DFT results

DFT (r2SCAN) predicts that Y2Fe2Al (Immm) has a magnitude of the Al quadrupole coupling constant of 11.0 MHz and a highest nuclear quadrupole resonance frequency of aluminum of 3.25 MHz.